formula & space group & method & remark & formation enthalpy [eV per atom] & measured \\
\hline
ferroelectric sodium nitrite & - & r²SCAN+D3(BJ) & - & -0.97 & formation enthalpy = -358.65 kJ/mol (298 K) \\
Sc$_{3}$AuIn$_{2}$Al$_{3}$ & P$\bar{6}$2m & rSCAN & doubtful: it includes the strain energy of another functional's geometry & -0.60 & - \\
Cu$_{2}$Ga & P$\bar{3}$m1 & HSE06 & - & -0.12 & - \\
MgHg$_{4}$STe$_{4}$ & Imm2 & r²SCAN & - & -0.41 & - \\